Relaxed structures from a DFT study of these cases:
- a 2-atom Mg cluster on α-cristobalite SiO2(101) with 4.9 single silanols per nm²
- a single Mg adatom on α-cristobalite SiO2(101) with 4.9 single silanols per nm²
- a 3-atom Mg cluster on α-cristobalite SiO2(101) with 4.9 single silanols per nm²
- a 4-atom Mg cluster on α-cristobalite SiO2(101) with 4.9 single silanols per nm²
- a 5-atom Mg cluster on α-cristobalite SiO2(101) with 4.9 single silanols per nm²
- a 6-atom Mg cluster on α-cristobalite SiO2(101) with 4.9 single silanols per nm²

They can include metastable forms and reference structures, such as a clean host or a free molecule. Learned potentials proposed many of the starting structures, and made any amorphous part.

A slab (H16Mg5O64Si32), relaxed in PBEsol with the first 40 atoms held:
117
Lattice="12.8567 0 0 -2.0524 12.6918 0 0 0 26.8" pbc="T T F"
H 7.08 2.814 2
H 3.353 5.987 2
H -0.375 9.16 2
H 8.755 12.333 2
H 1.73 0.184 2.474
H 10.859 3.357 2.474
H 7.132 6.53 2.474
H 3.405 9.703 2.474
O 5.86 1.102 3.332
O 2.133 4.275 3.332
O 11.262 7.448 3.332
O 7.535 10.621 3.332
Si 6.589 2.542 3.355
Si 2.862 5.715 3.355
Si -0.866 8.888 3.355
Si 8.264 12.061 3.355
Si 2.254 0.294 3.843
O 9.267 0.518 3.774
Si 11.383 3.467 3.843
O 5.539 3.691 3.774
Si 7.656 6.64 3.843
O 1.812 6.864 3.774
Si 3.929 9.813 3.843
O 10.941 10.037 3.774
O 0 2.816 3.898
O 9.129 5.989 3.898
O 5.402 9.162 3.898
O 1.675 12.335 3.898
Si 5.232 0.017 4.345
O 2.383 1.84 4.29
Si 1.505 3.19 4.345
O 11.512 5.013 4.29
Si 10.634 6.363 4.345
O 7.785 8.186 4.29
Si 6.907 9.536 4.345
O 4.058 11.359 4.29
O 7.806 2.578 4.414
O 4.078 5.75 4.414
O 0.351 8.923 4.414
O 9.48 12.096 4.414
Si 9.105 1.718 4.877
O 10.416 2.671 4.881
Si 5.376 4.893 4.866
O 6.689 5.843 4.88
Si 1.649 8.061 4.854
O 2.956 9.019 4.884
Si 10.788 11.24 4.871
O -0.765 12.199 4.878
O 5.202 0.668 5.836
O 1.558 3.849 5.816
O 6.975 10.136 5.85
O 10.679 6.951 5.858
O 1.396 7.455 6.336
O 8.897 1.188 6.403
O 5.128 4.362 6.378
O 10.658 10.702 6.4
O 0.112 2.121 7.187
Si 0.882 3.551 7.245
Si 4.612 0.415 7.321
O 9.191 5.316 7.323
Si 10.022 6.71 7.318
O 5.501 8.466 7.269
Si 6.324 9.864 7.308
O 1.821 11.653 7.332
O -0.192 4.727 7.567
O 9.05 7.964 7.632
O 5.31 11.095 7.607
O 3.559 1.564 7.762
Si 5.643 4.538 7.912
Si 1.948 7.615 7.851
Si 9.373 1.362 7.956
O 7.099 3.857 8.05
O 3.416 6.962 7.995
Si -1.751 10.913 7.954
O 10.873 0.777 8.146
O 2.079 9.179 8.251
O -0.275 10.303 8.274
O 5.834 0.45 8.381
Si 12.417 1.165 8.389
O 9.451 2.908 8.433
O 2.025 3.614 8.383
O 5.798 6.085 8.389
Si 4.916 7.453 8.403
Si 1.303 10.583 8.431
O -1.649 12.475 8.381
Si 8.607 4.296 8.46
O 11.181 6.679 8.47
O 7.455 9.846 8.472
Si 3.331 2.757 8.847
Si -0.335 5.821 8.753
Si 8.829 9.048 8.83
Si 5.049 12.204 8.76
O 8.39 0.486 8.917
O 4.609 3.756 8.891
O 0.927 6.836 8.854
O 10.05 10.121 8.884
O -0.241 1.981 9.807
O 4.982 8.285 9.806
O 8.744 4.929 9.945
O 1.69 11.15 9.95
H -0.528 4.002 10.063
H 8.58 5.881 10.088
H 2.676 11.293 10.066
O 4.555 11.421 10.124
H 0.65 1.893 10.207
O -0.4 4.978 10.184
O 8.684 8.264 10.248
H 4.88 10.499 10.223
O 2.998 2.097 10.303
H 4.618 7.809 10.613
H 9.456 8.347 10.867
H 2.918 2.768 11.03
Mg 3.679 5.433 11.766
Mg 0.86 10.79 11.918
Mg 0.649 5.421 12.038
Mg -0.944 8.309 11.976
Mg 2.339 8.094 12.336

A slab (H16Mg5O64Si32), relaxed in rev-vdW-DF2 with the first 40 atoms held:
117
Lattice="12.8567 0 0 -2.0524 12.6918 0 0 0 26.8" pbc="T T F"
H 7.08 2.814 2
H 3.353 5.987 2
H -0.375 9.16 2
H 8.755 12.333 2
H 1.73 0.184 2.474
H 10.859 3.357 2.474
H 7.132 6.53 2.474
H 3.405 9.703 2.474
O 5.86 1.102 3.332
O 2.133 4.275 3.332
O 11.262 7.448 3.332
O 7.535 10.621 3.332
Si 6.589 2.542 3.355
Si 2.862 5.715 3.355
Si -0.866 8.888 3.355
Si 8.264 12.061 3.355
Si 2.254 0.294 3.843
O 9.267 0.518 3.774
Si 11.383 3.467 3.843
O 5.539 3.691 3.774
Si 7.656 6.64 3.843
O 1.812 6.864 3.774
Si 3.929 9.813 3.843
O 10.941 10.037 3.774
O 0 2.816 3.898
O 9.129 5.989 3.898
O 5.402 9.162 3.898
O 1.675 12.335 3.898
Si 5.232 0.017 4.345
O 2.383 1.84 4.29
Si 1.505 3.19 4.345
O 11.512 5.013 4.29
Si 10.634 6.363 4.345
O 7.785 8.186 4.29
Si 6.907 9.536 4.345
O 4.058 11.359 4.29
O 7.806 2.578 4.414
O 4.078 5.75 4.414
O 0.351 8.923 4.414
O 9.48 12.096 4.414
Si 9.104 1.716 4.879
O 10.418 2.672 4.892
Si 5.375 4.89 4.87
O 6.69 5.843 4.891
Si 1.648 8.059 4.861
O 2.958 9.019 4.894
Si 10.785 11.236 4.875
O -0.764 12.197 4.889
O 5.215 0.674 5.836
O 1.551 3.85 5.824
O 6.963 10.155 5.847
O 10.677 6.974 5.853
O 1.396 7.443 6.344
O 8.885 1.16 6.394
O 5.125 4.329 6.374
O 10.634 10.669 6.394
O 0.13 2.113 7.219
Si 4.606 0.409 7.315
Si 0.888 3.553 7.265
O 9.219 5.307 7.313
Si 10.019 6.723 7.315
O 5.515 8.456 7.264
Si 6.31 9.877 7.305
O 1.821 11.639 7.307
O -0.192 4.727 7.6
O 9.016 7.955 7.64
O 5.274 11.091 7.621
O 3.537 1.556 7.737
Si 9.401 1.329 7.937
Si 5.673 4.496 7.901
Si 1.973 7.602 7.855
Si -1.741 10.868 7.943
O 7.136 3.812 8.016
O 3.438 6.927 7.985
O 10.892 0.705 8.092
O 2.129 9.171 8.248
O -0.264 10.228 8.218
O 5.815 0.449 8.398
Si 12.429 1.113 8.387
O 9.519 2.884 8.396
O 2.043 3.621 8.402
Si 8.645 4.257 8.433
O 5.84 6.051 8.36
Si 4.947 7.416 8.385
Si 1.307 10.557 8.404
O -1.607 12.435 8.36
O 11.189 6.717 8.462
O 7.45 9.882 8.465
Si 3.346 2.742 8.844
Si -0.336 5.847 8.768
Si 8.805 9.053 8.835
Si 5.044 12.215 8.777
O 8.399 0.487 8.912
O 4.642 3.721 8.893
O 0.945 6.844 8.872
O 10.061 10.091 8.895
O -0.292 1.886 9.835
O 5.019 8.225 9.804
O 8.78 4.871 9.934
O 1.625 11.147 9.932
H -0.661 4.095 10.149
H 8.53 5.797 10.107
H 2.593 11.307 10.092
O -0.425 5.048 10.228
O 4.588 11.464 10.171
H 0.565 1.78 10.293
O 3.04 2.048 10.294
O 8.619 8.275 10.256
H 4.956 10.571 10.326
H 4.694 7.751 10.616
H 9.361 8.355 10.907
H 3.023 2.671 11.055
Mg 3.667 5.449 11.974
Mg 0.736 10.964 11.959
Mg -1.091 8.409 12.101
Mg 0.569 5.457 12.166
Mg 2.277 8.196 12.388

A slab (H16Mg5O64Si32), relaxed in PBEsol with the first 40 atoms held:
117
Lattice="12.8567 0 0 -2.0524 12.6918 0 0 0 26.8" pbc="T T F"
H 7.08 2.814 2
H 3.353 5.987 2
H -0.375 9.16 2
H 8.755 12.333 2
H 1.73 0.184 2.474
H 10.859 3.357 2.474
H 7.132 6.53 2.474
H 3.405 9.703 2.474
O 5.86 1.102 3.332
O 2.133 4.275 3.332
O 11.262 7.448 3.332
O 7.535 10.621 3.332
Si 6.589 2.542 3.355
Si 2.862 5.715 3.355
Si -0.866 8.888 3.355
Si 8.264 12.061 3.355
Si 2.254 0.294 3.843
O 9.267 0.518 3.774
Si 11.383 3.467 3.843
O 5.539 3.691 3.774
Si 7.656 6.64 3.843
O 1.812 6.864 3.774
Si 3.929 9.813 3.843
O 10.941 10.037 3.774
O 0 2.816 3.898
O 9.129 5.989 3.898
O 5.402 9.162 3.898
O 1.675 12.335 3.898
Si 5.232 0.017 4.345
O 2.383 1.84 4.29
Si 1.505 3.19 4.345
O 11.512 5.013 4.29
Si 10.634 6.363 4.345
O 7.785 8.186 4.29
Si 6.907 9.536 4.345
O 4.058 11.359 4.29
O 7.806 2.578 4.414
O 4.078 5.75 4.414
O 0.351 8.923 4.414
O 9.48 12.096 4.414
Si 9.102 1.716 4.866
O 10.413 2.671 4.882
Si 5.384 4.893 4.867
O 6.688 5.851 4.88
Si 1.652 8.066 4.868
O 2.963 9.017 4.881
Si 10.781 11.238 4.871
O -0.767 12.194 4.88
O 5.288 0.661 5.828
O 10.657 7.007 5.827
O 6.946 10.157 5.839
O 1.501 3.791 5.86
O 8.858 1.153 6.368
O 5.212 4.345 6.387
O 1.44 7.531 6.39
O 10.594 10.691 6.39
O 1.81 11.614 7.199
Si 4.624 0.357 7.266
O 0.049 2.129 7.313
Si 0.873 3.526 7.333
O 9.236 5.314 7.277
Si 9.998 6.75 7.276
O 5.54 8.475 7.316
Si 6.302 9.907 7.299
O 3.56 1.536 7.602
O 8.965 7.947 7.617
O 5.257 11.106 7.608
O -0.124 4.753 7.718
Si 9.368 1.306 7.905
Si 5.696 4.526 7.933
Si 1.963 7.707 7.924
Si 11.074 10.864 7.939
O 10.83 0.632 8.057
O 3.431 7.057 8.094
O 7.174 3.915 8.181
O -0.288 10.276 8.151
O 9.532 2.865 8.329
O 5.765 0.402 8.415
Si 12.34 1.092 8.44
O 2.064 3.509 8.442
Si 8.735 4.267 8.427
O 5.791 6.074 8.399
O 11.187 6.795 8.379
O 2.084 9.259 8.381
O 7.469 9.967 8.426
Si 1.259 10.654 8.401
O -1.698 12.413 8.408
Si 4.959 7.467 8.458
Si 3.407 2.664 8.755
Si -0.357 5.947 8.787
Si 8.765 9.056 8.797
Si 5.02 12.201 8.788
O 8.338 0.523 8.89
O 4.661 3.677 8.854
O 0.934 6.906 8.901
O 10.073 10.01 8.89
O 12.472 1.894 9.84
O 1.478 11.457 9.822
O 9.132 4.883 9.899
O 5.175 8.248 9.887
H 3.256 0.877 10.134
H 8.781 5.765 10.131
O 3.29 1.863 10.211
O 8.501 8.283 10.211
H 2.384 11.373 10.192
O 4.65 11.439 10.184
O -0.681 5.346 10.305
H 4.933 10.504 10.256
H 11.234 5.053 10.382
H 7.568 8.313 10.499
H 12.475 1.487 10.729
H 4.795 7.738 10.677
Mg 0.627 4.843 11.904
Mg 2.862 2.848 12.07
Mg 3.577 5.939 12.143
Mg 0.293 2.313 13.642
Mg 2.173 4.51 14.463

A slab (H16Mg5O64Si32), relaxed in rev-vdW-DF2 with the first 40 atoms held:
117
Lattice="12.8567 0 0 -2.0524 12.6918 0 0 0 26.8" pbc="T T F"
H 7.08 2.814 2
H 3.353 5.987 2
H -0.375 9.16 2
H 8.755 12.333 2
H 1.73 0.184 2.474
H 10.859 3.357 2.474
H 7.132 6.53 2.474
H 3.405 9.703 2.474
O 5.86 1.102 3.332
O 2.133 4.275 3.332
O 11.262 7.448 3.332
O 7.535 10.621 3.332
Si 6.589 2.542 3.355
Si 2.862 5.715 3.355
Si -0.866 8.888 3.355
Si 8.264 12.061 3.355
Si 2.254 0.294 3.843
O 9.267 0.518 3.774
Si 11.383 3.467 3.843
O 5.539 3.691 3.774
Si 7.656 6.64 3.843
O 1.812 6.864 3.774
Si 3.929 9.813 3.843
O 10.941 10.037 3.774
O 0 2.816 3.898
O 9.129 5.989 3.898
O 5.402 9.162 3.898
O 1.675 12.335 3.898
Si 5.232 0.017 4.345
O 2.383 1.84 4.29
Si 1.505 3.19 4.345
O 11.512 5.013 4.29
Si 10.634 6.363 4.345
O 7.785 8.186 4.29
Si 6.907 9.536 4.345
O 4.058 11.359 4.29
O 7.806 2.578 4.414
O 4.078 5.75 4.414
O 0.351 8.923 4.414
O 9.48 12.096 4.414
Si 9.102 1.714 4.871
O 10.415 2.671 4.893
Si 5.381 4.89 4.871
O 6.689 5.849 4.89
Si 1.651 8.063 4.872
O 2.963 9.018 4.892
Si 10.78 11.235 4.876
O -0.765 12.194 4.891
O 5.28 0.67 5.83
O 10.66 7.01 5.831
O 6.946 10.175 5.837
O 1.506 3.809 5.856
O 8.852 1.133 6.368
O 5.187 4.317 6.381
O 1.435 7.498 6.384
O 10.584 10.664 6.388
O 1.817 11.615 7.219
Si 4.621 0.368 7.273
O 0.068 2.121 7.302
Si 0.871 3.536 7.328
O 9.242 5.306 7.281
Si 9.998 6.75 7.283
O 5.547 8.472 7.297
Si 6.3 9.915 7.298
O 3.547 1.543 7.616
O 8.957 7.945 7.626
O 5.244 11.106 7.624
O -0.15 4.75 7.709
Si 9.392 1.286 7.899
Si 5.71 4.498 7.917
Si 1.989 7.673 7.91
Si 11.096 10.834 7.931
O 10.856 0.598 8.027
O 7.184 3.849 8.123
O 3.457 7.006 8.064
O -0.27 10.216 8.114
O 9.573 2.851 8.311
O 2.13 9.234 8.346
O 5.769 0.424 8.421
Si 12.367 1.063 8.417
O 2.059 3.54 8.446
Si 8.736 4.235 8.412
O 5.843 6.054 8.364
O 11.187 6.798 8.395
Si 4.986 7.439 8.429
O 7.468 9.974 8.43
Si 1.273 10.614 8.395
O -1.65 12.394 8.381
Si 3.398 2.683 8.765
Si -0.353 5.944 8.793
Si 8.765 9.06 8.808
Si 5.022 12.216 8.8
O 8.36 0.518 8.899
O 4.666 3.685 8.866
O 0.956 6.888 8.901
O 10.084 10.006 8.899
O 12.485 1.854 9.832
O 1.449 11.379 9.842
O 9.073 4.835 9.905
O 5.182 8.207 9.868
H 8.709 5.707 10.148
H 3.2 0.918 10.178
O 3.27 1.9 10.234
O 8.507 8.292 10.23
H 2.34 11.312 10.243
O 4.645 11.475 10.212
O -0.635 5.333 10.319
H 4.97 10.562 10.334
H 11.298 5.007 10.431
H 7.584 8.319 10.544
H 12.463 1.412 10.701
H 4.823 7.705 10.666
Mg 0.694 4.883 11.967
Mg 2.941 2.861 12.167
Mg 3.681 5.983 12.264
Mg 0.291 2.281 13.674
Mg 2.187 4.511 14.602

A slab (H16Mg6O64Si32), relaxed in r2SCAN+rVV10 with the first 40 atoms held:
118
Lattice="12.8567 0 0 -2.0524 12.6918 0 0 0 26.8" pbc="T T F"
H 7.08 2.814 2
H 3.353 5.987 2
H -0.375 9.16 2
H 8.755 12.333 2
H 1.73 0.184 2.474
H 10.859 3.357 2.474
H 7.132 6.53 2.474
H 3.405 9.703 2.474
O 5.86 1.102 3.332
O 2.133 4.275 3.332
O 11.262 7.448 3.332
O 7.535 10.621 3.332
Si 6.589 2.542 3.355
Si 2.862 5.715 3.355
Si -0.866 8.888 3.355
Si 8.264 12.061 3.355
Si 2.254 0.294 3.843
O 9.267 0.518 3.774
Si 11.383 3.467 3.843
O 5.539 3.691 3.774
Si 7.656 6.64 3.843
O 1.812 6.864 3.774
Si 3.929 9.813 3.843
O 10.941 10.037 3.774
O 0 2.816 3.898
O 9.129 5.989 3.898
O 5.402 9.162 3.898
O 1.675 12.335 3.898
Si 5.232 0.017 4.345
O 2.383 1.84 4.29
Si 1.505 3.19 4.345
O 11.512 5.013 4.29
Si 10.634 6.363 4.345
O 7.785 8.186 4.29
Si 6.907 9.536 4.345
O 4.058 11.359 4.29
O 7.806 2.578 4.414
O 4.078 5.75 4.414
O 0.351 8.923 4.414
O 9.48 12.096 4.414
Si 9.11 1.72 4.848
Si 5.377 4.889 4.849
Si 10.774 11.235 4.847
O 10.408 2.68 4.864
O 6.677 5.848 4.867
Si 1.656 8.065 4.852
O 2.952 9.028 4.863
O -0.776 12.188 4.867
O 5.256 0.668 5.83
O 1.477 3.841 5.822
O 10.646 7.021 5.818
O 6.914 10.192 5.815
O 8.97 1.119 6.341
O 5.186 4.279 6.335
O 10.53 10.631 6.323
O 1.54 7.472 6.351
O 1.758 11.725 7.236
Si 4.615 0.431 7.293
Si 0.889 3.638 7.31
O 9.26 5.372 7.29
Si 10.025 6.796 7.29
O 5.54 8.557 7.336
Si 6.307 9.983 7.285
O 0.16 2.195 7.378
O 8.991 7.992 7.637
O 5.288 11.184 7.638
O 3.617 1.644 7.677
O -0.139 4.816 7.701
Si 5.76 4.487 7.836
Si -1.746 10.808 7.822
Si 9.503 1.36 7.853
Si 2.018 7.719 7.881
O -0.281 10.139 7.909
O 7.224 3.851 8.01
O 10.956 0.705 8.114
O 9.643 2.93 8.181
O 5.884 6.065 8.154
O 3.491 7.108 8.185
O 2.142 9.295 8.209
O -1.579 12.372 8.181
O 2.14 3.72 8.332
Si 1.217 10.618 8.288
O 5.788 0.433 8.414
Si 12.512 1.053 8.405
Si 8.75 4.265 8.36
O 11.216 6.842 8.376
Si 5.053 7.421 8.375
O 7.505 10.038 8.36
Si 3.417 2.837 8.749
O 8.425 0.632 8.819
Si -0.329 5.992 8.808
O 0.955 6.976 8.829
Si 8.786 9.133 8.773
Si 5.099 12.341 8.755
O 4.743 3.743 8.859
O 10.104 10.068 8.854
O 1.324 11.336 9.732
O -0.006 1.636 9.888
O 8.822 4.834 9.87
O 5.385 7.944 9.919
H 6.346 8.04 10.103
O 3.05 2.223 10.245
O 8.318 8.488 10.188
O 4.887 11.675 10.248
H 2.079 2.133 10.338
H 9.685 4.947 10.284
O -0.569 5.31 10.254
H 1.2 10.792 10.547
H 5.659 11.216 10.617
H -0.091 1.05 10.654
H 8.986 8.278 10.876
H -0.379 5.867 11.025
Mg 4.297 8.306 11.751
Mg 3.753 1.172 11.982
Mg 3.411 11.334 11.959
Mg 1.427 8.542 12.156
Mg 11.269 8.88 12.226
Mg -0.16 11.625 12.668

A slab (H16Mg6O64Si32), relaxed in r2SCAN+rVV10 with the first 40 atoms held:
118
Lattice="12.8567 0 0 -2.0524 12.6918 0 0 0 26.8" pbc="T T F"
H 7.08 2.814 2
H 3.353 5.987 2
H -0.375 9.16 2
H 8.755 12.333 2
H 1.73 0.184 2.474
H 10.859 3.357 2.474
H 7.132 6.53 2.474
H 3.405 9.703 2.474
O 5.86 1.102 3.332
O 2.133 4.275 3.332
O 11.262 7.448 3.332
O 7.535 10.621 3.332
Si 6.589 2.542 3.355
Si 2.862 5.715 3.355
Si -0.866 8.888 3.355
Si 8.264 12.061 3.355
Si 2.254 0.294 3.843
O 9.267 0.518 3.774
Si 11.383 3.467 3.843
O 5.539 3.691 3.774
Si 7.656 6.64 3.843
O 1.812 6.864 3.774
Si 3.929 9.813 3.843
O 10.941 10.037 3.774
O 0 2.816 3.898
O 9.129 5.989 3.898
O 5.402 9.162 3.898
O 1.675 12.335 3.898
Si 5.232 0.017 4.345
O 2.383 1.84 4.29
Si 1.505 3.19 4.345
O 11.512 5.013 4.29
Si 10.634 6.363 4.345
O 7.785 8.186 4.29
Si 6.907 9.536 4.345
O 4.058 11.359 4.29
O 7.806 2.578 4.414
O 4.078 5.75 4.414
O 0.351 8.923 4.414
O 9.48 12.096 4.414
Si 1.655 8.068 4.843
Si 9.105 1.719 4.851
O 10.408 2.675 4.865
Si 5.378 4.89 4.852
O 6.678 5.85 4.866
O 2.954 9.027 4.867
Si 10.776 11.238 4.853
O -0.771 12.187 4.867
O 5.255 0.637 5.836
O 1.52 3.829 5.83
O 10.658 7.009 5.822
O 6.923 10.16 5.835
O 8.912 1.137 6.342
O 5.183 4.3 6.342
O 1.491 7.477 6.336
O 10.553 10.664 6.345
O 9.181 5.344 7.225
Si 4.661 0.43 7.32
O 0.203 2.089 7.28
Si 0.92 3.535 7.3
Si 9.985 6.745 7.26
O 5.532 8.526 7.346
Si 6.323 9.944 7.315
O 1.802 11.713 7.365
O 8.989 7.954 7.626
O 3.637 1.625 7.667
O -0.164 4.686 7.673
O 5.314 11.148 7.672
Si 9.47 1.352 7.849
Si 5.724 4.486 7.858
Si 2.003 7.675 7.855
Si -1.749 10.822 7.858
O 10.932 0.691 8.003
O 7.185 3.831 8.041
O -0.273 10.169 7.956
O 3.467 7.038 8.095
O 9.613 2.921 8.208
O 5.883 6.06 8.214
Si 8.717 4.253 8.339
O 2.113 9.234 8.258
O -1.592 12.37 8.29
O 5.85 0.445 8.408
Si 12.46 1.05 8.378
O 2.101 3.611 8.396
O 11.165 6.708 8.369
Si 5.009 7.401 8.374
O 7.505 9.938 8.414
Si 1.232 10.579 8.353
Si -0.348 5.902 8.71
O 8.441 0.617 8.85
Si 3.419 2.759 8.809
O 0.936 6.876 8.771
Si 8.818 9.07 8.798
Si 5.128 12.297 8.802
O 4.686 3.764 8.857
O 10.111 10.035 8.852
O 8.997 4.83 9.831
O 12.511 1.698 9.859
O 5.159 7.951 9.931
O 1.346 11.088 9.924
H 8.64 5.683 10.101
H 1.194 12.029 10.109
O 3.182 1.959 10.202
H 6.059 8.201 10.205
O 8.514 8.317 10.201
O 4.949 11.537 10.217
H 0.499 1.775 10.316
O -0.398 5.404 10.281
H 11.654 4.979 10.604
H 9.159 8.391 10.941
H 3.192 2.498 11.024
H 5.046 12.019 11.04
Mg 0.888 6.62 11.525
Mg 3.803 7.748 11.647
Mg 1.417 9.759 11.727
Mg -1.312 8.619 12.577
Mg 3.2 4.927 12.68
Mg 1.946 7.833 13.967

A slab (H16Mg6O64Si32), relaxed in r2SCAN+rVV10 with the first 40 atoms held:
118
Lattice="12.8567 0 0 -2.0524 12.6918 0 0 0 26.8" pbc="T T F"
H 7.08 2.814 2
H 3.353 5.987 2
H -0.375 9.16 2
H 8.755 12.333 2
H 1.73 0.184 2.474
H 10.859 3.357 2.474
H 7.132 6.53 2.474
H 3.405 9.703 2.474
O 5.86 1.102 3.332
O 2.133 4.275 3.332
O 11.262 7.448 3.332
O 7.535 10.621 3.332
Si 6.589 2.542 3.355
Si 2.862 5.715 3.355
Si -0.866 8.888 3.355
Si 8.264 12.061 3.355
Si 2.254 0.294 3.843
O 9.267 0.518 3.774
Si 11.383 3.467 3.843
O 5.539 3.691 3.774
Si 7.656 6.64 3.843
O 1.812 6.864 3.774
Si 3.929 9.813 3.843
O 10.941 10.037 3.774
O 0 2.816 3.898
O 9.129 5.989 3.898
O 5.402 9.162 3.898
O 1.675 12.335 3.898
Si 5.232 0.017 4.345
O 2.383 1.84 4.29
Si 1.505 3.19 4.345
O 11.512 5.013 4.29
Si 10.634 6.363 4.345
O 7.785 8.186 4.29
Si 6.907 9.536 4.345
O 4.058 11.359 4.29
O 7.806 2.578 4.414
O 4.078 5.75 4.414
O 0.351 8.923 4.414
O 9.48 12.096 4.414
Si 5.373 4.888 4.848
Si 9.104 1.72 4.852
O 10.408 2.674 4.864
O 6.678 5.845 4.866
Si 1.652 8.065 4.851
O 2.955 9.019 4.866
Si 10.78 11.241 4.852
O -0.771 12.191 4.865
O 5.273 0.657 5.822
O 1.565 3.835 5.819
O 10.646 6.98 5.843
O 6.899 10.17 5.828
O 8.909 1.151 6.349
O 5.144 4.285 6.325
O 1.469 7.484 6.348
O 10.585 10.693 6.362
O 0.183 2.089 7.191
Si 4.668 0.379 7.288
Si 0.938 3.518 7.263
O 9.222 5.303 7.268
Si 10.031 6.699 7.31
O 5.571 8.474 7.326
Si 6.294 9.923 7.302
O 1.891 11.623 7.267
O 3.603 1.54 7.643
O -0.132 4.678 7.62
O 9.033 7.909 7.712
O 5.267 11.097 7.697
Si 5.691 4.436 7.839
Si 9.448 1.326 7.866
Si 1.993 7.649 7.872
Si -1.702 10.865 7.87
O 10.934 0.712 8.001
O 7.161 3.783 7.961
O -0.234 10.224 7.998
O 3.467 7.015 8.06
O 5.836 5.997 8.233
Si 12.46 1.093 8.336
O 9.559 2.883 8.295
Si 8.665 4.229 8.35
O 2.105 9.196 8.306
O 7.526 9.966 8.35
O -1.601 12.411 8.325
O 5.848 0.443 8.386
O 2.092 3.555 8.389
O 11.227 6.672 8.404
Si 5.01 7.375 8.371
Si 1.297 10.596 8.37
Si -0.297 5.831 8.735
Si 8.835 9.131 8.744
O 8.454 0.522 8.843
Si 3.395 2.675 8.782
O 4.675 3.667 8.831
O 0.97 6.819 8.815
O 10.144 10.054 8.845
Si 5.095 12.267 8.821
O -0.274 1.876 9.766
O 8.782 4.991 9.771
O 5.279 8.022 9.845
O 1.505 11.349 9.797
H -0.457 4.078 10.12
O 3.069 2.003 10.219
O -0.454 5.05 10.193
O 8.594 8.564 10.284
O 4.917 11.673 10.309
H 3.452 1.141 10.412
H 0.442 1.606 10.355
H 7.691 8.25 10.454
H 4.059 11.296 10.53
H 8.779 4.535 10.619
H 4.833 7.647 10.608
H 1.171 10.867 10.589
Mg 9.995 8.333 11.82
Mg 0.318 8.713 12.014
Mg 11.806 5.804 12.103
Mg -1.482 11.069 12.81
Mg 9.205 5.971 13.657
Mg 11.454 7.868 14.36

A slab (H16Mg6O64Si32), relaxed in r2SCAN+rVV10 with the first 40 atoms held:
118
Lattice="12.8567 0 0 -2.0524 12.6918 0 0 0 26.8" pbc="T T F"
H 7.08 2.814 2
H 3.353 5.987 2
H -0.375 9.16 2
H 8.755 12.333 2
H 1.73 0.184 2.474
H 10.859 3.357 2.474
H 7.132 6.53 2.474
H 3.405 9.703 2.474
O 5.86 1.102 3.332
O 2.133 4.275 3.332
O 11.262 7.448 3.332
O 7.535 10.621 3.332
Si 6.589 2.542 3.355
Si 2.862 5.715 3.355
Si -0.866 8.888 3.355
Si 8.264 12.061 3.355
Si 2.254 0.294 3.843
O 9.267 0.518 3.774
Si 11.383 3.467 3.843
O 5.539 3.691 3.774
Si 7.656 6.64 3.843
O 1.812 6.864 3.774
Si 3.929 9.813 3.843
O 10.941 10.037 3.774
O 0 2.816 3.898
O 9.129 5.989 3.898
O 5.402 9.162 3.898
O 1.675 12.335 3.898
Si 5.232 0.017 4.345
O 2.383 1.84 4.29
Si 1.505 3.19 4.345
O 11.512 5.013 4.29
Si 10.634 6.363 4.345
O 7.785 8.186 4.29
Si 6.907 9.536 4.345
O 4.058 11.359 4.29
O 7.806 2.578 4.414
O 4.078 5.75 4.414
O 0.351 8.923 4.414
O 9.48 12.096 4.414
Si 9.111 1.72 4.849
Si 5.377 4.889 4.849
Si 10.774 11.235 4.847
O 10.407 2.68 4.862
O 6.676 5.849 4.866
Si 1.656 8.065 4.851
O 2.952 9.029 4.861
O -0.777 12.189 4.865
O 5.255 0.673 5.826
O 1.476 3.841 5.821
O 10.645 7.021 5.817
O 6.908 10.192 5.815
O 8.974 1.121 6.342
O 5.187 4.282 6.337
O 1.545 7.468 6.349
O 10.533 10.631 6.324
O 1.761 11.724 7.227
Si 4.614 0.433 7.287
Si 0.888 3.636 7.308
O 9.262 5.366 7.286
Si 10.024 6.792 7.288
O 5.542 8.552 7.339
Si 6.305 9.981 7.286
O 0.16 2.193 7.378
O 8.986 7.983 7.639
O 5.284 11.175 7.649
O 3.611 1.64 7.674
O -0.139 4.814 7.7
Si 5.756 4.485 7.84
Si -1.747 10.806 7.824
Si 9.503 1.359 7.856
Si 2.017 7.719 7.88
O -0.279 10.143 7.916
O 7.221 3.853 8.017
O 10.957 0.709 8.123
O 9.637 2.927 8.19
O 5.876 6.061 8.166
O 3.489 7.111 8.196
O 2.141 9.294 8.203
O -1.584 12.368 8.187
O 2.139 3.72 8.329
Si 1.222 10.621 8.284
O 5.788 0.439 8.405
Si 12.514 1.054 8.408
Si 8.748 4.266 8.361
O 11.213 6.839 8.374
Si 5.052 7.421 8.38
O 7.508 10.038 8.354
Si 3.412 2.833 8.747
O 8.426 0.625 8.818
Si -0.33 5.991 8.805
O 0.951 6.978 8.826
Si 8.784 9.129 8.769
Si 5.094 12.343 8.755
O 4.74 3.735 8.859
O 10.106 10.057 8.851
O 1.345 11.337 9.727
O 0.008 1.636 9.889
O 8.824 4.843 9.868
O 5.391 7.951 9.922
H 6.353 8.045 10.101
O 3.035 2.215 10.238
O -0.571 5.309 10.25
O 8.305 8.488 10.184
H 2.063 2.12 10.318
H 9.688 4.958 10.277
O 4.863 11.695 10.252
H 1.205 10.791 10.545
H 5.622 11.232 10.642
H -0.032 1.038 10.651
H 8.967 8.25 10.865
H -0.398 5.871 11.023
Mg 4.287 8.366 11.716
Mg 3.366 11.344 11.933
Mg 3.68 1.139 11.968
Mg 1.404 8.49 12.097
Mg 11.273 8.84 12.223
Mg -0.296 11.633 12.548
